{"formula": "Y3Co2Zn", "sg": "P4/mmm", "xc": "DFT (PBEsol)", "E_form [eV atom⁻¹]": -0.19}
{"formula": "Sc2GeSe4", "sg": "C2/m", "xc": "DFT (PBEsol)", "E_form [eV atom⁻¹]": -1.26}
{"formula": "ZrNb2ReS8", "sg": "P3m1, no. 156", "xc": "vdW-DF3-opt2", "E_form [eV atom⁻¹]": -1.09}
{"formula": "Hg2Ge2Sb3P", "sg": "C2, no. 5", "xc": "rSCAN", "remark": "doubtful: it includes the strain energy of another functional's geometry", "E_form [eV atom⁻¹]": 0.07}
{"formula": "SrWF6", "sg": "P312, no. 149", "xc": "DFT-LDA", "E_form [eV atom⁻¹]": -3.04}
{"formula": "K2NaFeBr6", "sg": "Fm-3m", "xc": "PET-OMat-S (machine-learned potential)", "remark": "not the ground state", "E_form [eV atom⁻¹]": -1.29}
{"formula": "SrSn2Se3", "sg": "Immm, no. 71", "xc": "hybrid DFT (HSE06)", "E_form [eV atom⁻¹]": -1.00}
{"formula": "Co7Pt", "sg": "Fmm2, no. 42", "xc": "DFT-LDA", "remark": "doubtful: it includes the strain energy of another functional's geometry", "E_form [eV atom⁻¹]": 0.00}
{"formula": "LaIn2", "sg": "P6/mmm", "xc": "DFT (r2SCAN)", "E_form [eV atom⁻¹]": -0.66}
{"formula": "La2SnI2", "sg": "R-3m", "xc": "optPBE-vdW", "E_form [eV atom⁻¹]": -1.45}
{"formula": "Pt5Sn2", "sg": "P4/mmm, no. 123", "xc": "rev-vdW-DF2", "remark": "doubtful: it includes the strain energy of another functional's geometry", "E_form [eV atom⁻¹]": -0.36}
{"formula": "Mo6AgSe8 Chevrel phase", "xc": "OFR2", "remark": "doubtful: it includes the strain energy of another functional's geometry", "E_form [eV atom⁻¹]": -0.52}
{"formula": "TiNbCo5Ni", "sg": "Pmm2", "xc": "DFT (r2SCAN)", "remark": "doubtful", "E_form [eV atom⁻¹]": -0.16}
{"formula": "CrGaBr2F", "sg": "P4/mmm, no. 123", "case": "spins ferromagnetic", "xc": "DFT (PBEsol)", "E_form [eV atom⁻¹]": -1.07}
{"formula": "NbTiMoSe6", "sg": "P3m1", "xc": "rVV10", "E_form [eV atom⁻¹]": -0.77}
{"formula": "SrCd5Se6", "sg": "C2/m, no. 12", "xc": "hybrid DFT (HSE06)", "E_form [eV atom⁻¹]": -0.87}
{"formula": "BaSr4Ca", "sg": "Amm2", "xc": "hybrid DFT (HSE06)", "E_form [eV atom⁻¹]": 0.02}
{"formula": "DyMnSb2", "sg": "P4/nmm", "xc": "PET-OMat-S (machine-learned potential)", "E_form [eV atom⁻¹]": -0.52}
{"formula": "K2CdSiTe4", "sg": "Fmm2", "xc": "hybrid DFT (HSE06)", "E_form [eV atom⁻¹]": -0.69}
{"formula": "PtNi3Se6", "sg": "R3", "xc": "r2SCAN+rVV10", "E_form [eV atom⁻¹]": -0.31}
{"formula": "Cr3Cu", "sg": "Cmmm, no. 65", "xc": "DFT (r2SCAN)", "E_form [eV atom⁻¹]": 0.36}
{"formula": "AuCu2Sn4", "sg": "C2/m, no. 12", "xc": "optPBE-vdW", "remark": "doubtful: it includes the strain energy of another functional's geometry", "E_form [eV atom⁻¹]": -0.01}
{"formula": "CuTlTe2", "sg": "P-4m2", "xc": "WC", "E_form [eV atom⁻¹]": 0.01, "measured": "CuTlTe2 (phase not stated): formation enthalpy -72.6 kJ/mol (298 K, EMF)"}
{"formula": "Ca5Mg4Al", "sg": "P4/mmm, no. 123", "xc": "PET-OMAD-S (machine-learned potential)", "E_form [eV atom⁻¹]": -0.11}
{"formula": "Mn2CuIn", "sg": "F-43m, no. 216", "xc": "DFT (PBEsol)", "E_form [eV atom⁻¹]": 0.18}
{"formula": "Sc6Al2O", "sg": "Fm-3m, no. 225", "xc": "DFT (PBEsol)", "E_form [eV atom⁻¹]": -0.95}
{"formula": "La3Au3AsP2H3", "sg": "R3, no. 146", "xc": "DFT (PBEsol)", "E_form [eV atom⁻¹]": -0.86}
{"formula": "VPtAl", "sg": "P63/mmc, no. 194", "xc": "DFT (PBEsol)", "E_form [eV atom⁻¹]": -0.62}
{"formula": "Ag3CuY4Te8", "sg": "P-4, no. 81", "xc": "DFT (PBEsol)", "E_form [eV atom⁻¹]": -0.66}
{"formula": "VFe6Ni7", "sg": "P4/mmm, no. 123", "xc": "BEEF-vdW", "remark": "doubtful: it includes the strain energy of another functional's geometry", "E_form [eV atom⁻¹]": -0.05}
{"formula": "NpSi3", "sg": "P4/mmm, no. 123", "xc": "DFT (PBEsol)", "E_form [eV atom⁻¹]": -0.31}
{"formula": "SiGeS4", "sg": "P1, no. 1", "xc": "DFT (r2SCAN)", "E_form [eV atom⁻¹]": -0.59}